First-principles data

With r2SCAN meta-GGA, we obtain for Ba$_2$PtSi (barium platinum silicide) [P2$_1$/m] a R at λ = 450 nm of 39 %, a R at λ = 550 nm of 39 %, a R at λ = 633 nm of 41 % and a R at λ = 650 nm of 42 %. Calculations on LaIr$_2$SnSb (lanthanum iridium tin antimonide) [P4/nmm] with r2SCAN meta-GGA yield a R at λ = 450 nm of 42 %, a R at λ = 550 nm of 42 %, a R at λ = 633 nm of 42 % and a R at λ = 650 nm of 43 %. Calculations on Hf$_2$VPtN (hafnium vanadium platinum nitride) [P4/mmm] with r2SCAN meta-GGA yield a R at λ = 450 nm of 51 %, a R at λ = 550 nm of 47 %, a R at λ = 633 nm of 50 % and a R at λ = 650 nm of 50 %. Calculations on Ca$_2$In intermetallic [Pnma] with r2SCAN meta-GGA yield a R at λ = 450 nm of 58 %, a R at λ = 550 nm of 60 %, a R at λ = 633 nm of 57 % and a R at λ = 650 nm of 58 %. Calculations on ScRuSn intermetallic [I4/mmm] with r2SCAN meta-GGA yield a R at λ = 450 nm of 51 %, a R at λ = 550 nm of 56 %, a R at λ = 633 nm of 50 % and a R at λ = 650 nm of 49 %. Calculations on CeCo3B2 [No. 191] with r2SCAN meta-GGA yield a R at λ = 450 nm of 56 %, a R at λ = 550 nm of 56 %, a R at λ = 633 nm of 56 % and a R at λ = 650 nm of 56 %. Calculations on Hf$_3$ZrZn$_4$ intermetallic [P4/mmm] with r2SCAN meta-GGA yield a R at λ = 450 nm of 56 %, a R at λ = 550 nm of 58 %, a R at λ = 633 nm of 55 % and a R at λ = 650 nm of 55 %. Calculations on Zr$_6$O (zirconium oxide) [P$\bar{3}$1c] with r2SCAN meta-GGA yield a R at λ = 450 nm of 58 %, a R at λ = 550 nm of 59 %, a R at λ = 633 nm of 58 % and a R at λ = 650 nm of 58 %.